[MACE-MPA-0 (machine-learned potential)] Zn₂SrBaGe₂ in P3̄m1: E_form = -0.51 eV atom⁻¹
[DFT (LDA)] AlGaB₂P₄ in Pm: E_form = -0.22 eV atom⁻¹
[AM05] AgAlTi₂ in P4/mmm: E_form = -0.18 eV atom⁻¹
[DFT (LDA)] WGe₂ in I4/mmm: E_form = -0.03 eV atom⁻¹
[DFT-r2SCAN] TiW₂C₃ in Cm: E_form = -0.21 eV atom⁻¹
[DFT (LDA)] AgBa₂O₄ in I4/mmm: E_form = -2.01 eV atom⁻¹
[WC] La₂P in Pnnm: E_form = -0.95 eV atom⁻¹
[DFT-PBEsol] KBC in P63/mmc: E_form = 0.20 eV atom⁻¹
[DFT (LDA)] GaTaHf in Fmmm: E_form = -0.37 eV atom⁻¹
[r2SCAN+D3(BJ)] NbTiLa₂Ge₂ in P4̄m2: E_form = -0.66 eV atom⁻¹
[DFT-PBEsol] W₃Ru₂CN₄ in P3m1: E_form = 0.00 eV atom⁻¹
[DFT-r2SCAN] Al₂ZnSe₃S in Cm: E_form = -1.03 eV atom⁻¹
[DFT-HSE06] In₄Rh₃ in Cmmm (remark: doubtful: it includes the strain energy of another functional's geometry): E_form = -0.61 eV atom⁻¹
[PET-MAD-S 1.6 (machine-learned potential)] Al₄TaHf in F4̄3m: E_form = -0.40 eV atom⁻¹
[OFR2] AgAuCa₂ in P4/mmm: E_form = -0.50 eV atom⁻¹
[PET-MAD-S 1.6 (machine-learned potential)] VTlF₆ in R3̄m: E_form = -2.81 eV atom⁻¹
[DFT-PBEsol] ZnKRbO₂ in I4mm: E_form = -1.32 eV atom⁻¹
[DFT-r2SCAN] AgCuGa2Te2S2 in C2: E_form = -0.46 eV atom⁻¹
[DFT-PBEsol] Ga₃AlZn₂O₈ in R3̄m: E_form = -2.06 eV atom⁻¹
[DFT-PBEsol] Mg₄STeSe₂ in Amm2: E_form = -1.13 eV atom⁻¹
[DFT-r2SCAN] RhBa in P6₃/mmc: E_form = -0.21 eV atom⁻¹
[DFT-HSE06] BiFrBr₆ in R3̄: E_form = -0.79 eV atom⁻¹
[DFT-r2SCAN] ZrNiAl in P63/mmc: E_form = -0.58 eV atom⁻¹
[PET-MAD-S 1.6 (machine-learned potential)] Al₂Ga₃As₄Sb in Cm: E_form = -0.44 eV atom⁻¹